Crystal & Space group & Theory & Cu-site Vzz [×10²¹ V/m²] & Quadrupole asymmetry parameter for copper & Magnitude of e²qQ/h at the Cu site [MHz] & Highest nuclear quadrupole resonance frequency of copper [MHz] & Si-site Vzz [×10²¹ V/m²] & Quadrupole asymmetry parameter for silicon \\
\hline
hexagonal TmCuSi & P63/mmc & DFT (r2SCAN) & 7.02 & 0.00 & 37.4 & 18.7 & 0.57 & 0.00 \\